DFT results

According to DFT (PBEsol), WTiPt2 (space group Cmmm) has a transverse speed of sound in a polycrystal of 2.883 km/s and an elastic Debye temperature of 388.3 K.

According to MACE-MPA-0 (machine-learned potential), In2 N5 Sc2 Y1 (space group #12) has a transverse speed of sound in a polycrystal of 4.100 km/s and an elastic Debye temperature of 579.7 K.

According to DFT (PBEsol), Ag2CoNiAl4 (space group P4mm) (on the lattice of Ru2CoNiAl4) has a transverse speed of sound in a polycrystal of 3.166 km/s and an elastic Debye temperature of 457.5 K.

According to DFT (PBEsol), Ca2 Rh1 (space group #140) has a transverse speed of sound in a polycrystal of 2.342 km/s and an elastic Debye temperature of 267.3 K.

At the DFT (r2SCAN) level, Ca1 O7 Sr1 V2 (space group #5) shows a transverse speed of sound in a polycrystal of 2.845 km/s and an elastic Debye temperature of 381.2 K.

At the DFT (PBEsol) level, Sc4WMn5 (space group P4/mmm) shows a transverse speed of sound in a polycrystal of 2.849 km/s and an elastic Debye temperature of 383.6 K.

According to DFT (r2SCAN), Ga1 Ge1 Mn6 (space group #187) has a transverse speed of sound in a polycrystal of 2.973 km/s and an elastic Debye temperature of 399.3 K.

At the hybrid DFT (HSE06) level, Cs3KAg2Sb2 (space group Pm) shows a transverse speed of sound in a polycrystal of 1.158 km/s and an elastic Debye temperature of 111.8 K.

According to DFT (r2SCAN), Al1 O6 Pb2 Ta1 (space group #225) has a transverse speed of sound in a polycrystal of 3.192 km/s and an elastic Debye temperature of 461.4 K.

At the DFT (PBEsol) level, Mo1 Ni4 (space group #166) shows a transverse speed of sound in a polycrystal of 2.789 km/s and an elastic Debye temperature of 413.1 K.

According to SevenNet-0 (machine-learned potential), ordered Mg0.5Hg0.5Te (space group #39) has a transverse speed of sound in a polycrystal of 1.408 km/s and an elastic Debye temperature of 143.2 K.

At the DFT (PBEsol) level, Ru1 W1 (space group #51) shows a transverse speed of sound in a polycrystal of 2.509 km/s and an elastic Debye temperature of 344.5 K.